With rev-vdW-DF2, we obtain for an isolated Ni atom on TiN(111) capped with a complete layer of O on the lattice sites of the next N layer (remark: the same calculation in r2SCAN+rVV10 missed its lab check on metal adatoms; the program warned about an electronic state; an idealized termination) an adatom binding energy relative to the free atom (negative = bound) of -2.827 eV.

Calculations on the etch step (*C)3Si• + BCl3(g) → (*C)3SiCl + BCl2(g) (the dangling bond taking Cl from BCl3) on 4H-SiC(0001), with one H on each top Si atom (0.98 nm² cell) with HSE06-D3(BJ)//r²SCAN+rVV10 (remark: not checked against measurements; on the hexagonally stacked one of this polytype's two terraces) yield an adsorption energy ΔE_ads of the unreacted species (more negative = more strongly bound) of -0.41 eV, an E_rxn (non-interacting products minus non-interacting reactants) of 0.16 eV, an energy of the adsorbed products relative to the separated reactants of -0.18 eV and a desorption energy of the gas-phase product of 0.33 eV.

With r²SCAN+rVV10, we obtain for wurtzite AlN with Li on 8.33% of the cation sites and V on 8.33% of the cation sites (stress-free, one quasi-random Al40Li4V4N48 cell, lowest unconstrained path found for polarization reversal in 48 formula units) (remark: not checked against measurements; a structure has almost no gap, so the k-mesh may be too coarse; a structure wasn't relaxed in its final electronic state; an electronic state is unsure) a ferroelectric switching barrier of 66.1 meV per formula unit.

With PBEsol on r²SCAN geometries, we obtain for an additional iridium atom in the amorphous NbN matrix (relaxed from the largest voids, site-averaged) (remark: the same calculation in r2SCAN missed its lab check; a learned potential made the glass; other atoms move most in some hops; an estimate, as the glass settled further at some sites; the glass settled further at some sites; single hops understate the barrier to diffusion) a solution energy at the transition state of the lowest-barrier hop (bulk Ir reference) of 2.49 eV.

With HSEsol, we obtain for Na at the Mg position adjacent to Na at the Mg position (Na(Mg)–Na(Mg)) in periclase (MgO) (ground-state structure at each charge state q) (remark: not checked against measurements) a relaxation volume ΔV_rel of the 0 charge state of 11.0 Å^3.

Calculations on C on N's site next to Sc on Al's site in wurtzite AlN (P63mc) (in its lowest form at each charge) with DFT-r2SCAN (remark: its two charges lie on unlike sites or axes; one charge would lose its carrier to a band; not checked against measurements) yield an ε(3+/0) − Ev of -0.14 eV, a pressure derivative of the (+3/0) level position above the valence-band maximum of -10 meV/GPa and a pressure coefficient of EC − ε(+3/0) of 52 meV/GPa.

Calculations on gaseous Zr(CF3)(OMe)3 (name: trimethoxo(trifluoromethyl)zirconium) with binary-encounter-Bethe (BEB) theory on G0W0 levels//ωB97X-D3(BJ) (remark: not checked against measurements) yield a total EI cross section (12 eV) of 0.486 Å², a total EI cross section (15 eV) of 2.13 Å², a total EI cross section (20 eV) of 6.60 Å², a total EI cross section (30 eV) of 14.0 Å², a total EI cross section (50 eV) of 21.1 Å² and a total EI cross section (70 eV) of 23.4 Å².

With DFT-r2SCAN, we obtain for a Ge dangling bond (backed by two Ge and one Si) with added F near the interface of SiO2 on relaxed Si0.25Ge0.75(001) (0.5 angstroms inside the Si0.25Ge0.75 from interface 2) (remark: one site in one model; the site was built around H, so may be tight; a lower structure may be missing; not checked against measurements) an Eb,F (positive if bound) w.r.t. interstitial F 8.6 Å into Si0.25Ge0.75 at EF = EV(Si0.25Ge0.75) of 2.04 eV, a binding energy (positive if bound) relative to interstitial F 8.6 Å into the Si0.25Ge0.75, Fermi level at mid-gap of Si0.25Ge0.75 of 1.71 eV and a binding energy of F (positive for bound) referenced to the F interstitial 8.6 Å deep in Si0.25Ge0.75, EF at the conduction-band minimum of Si0.25Ge0.75 of 1.23 eV.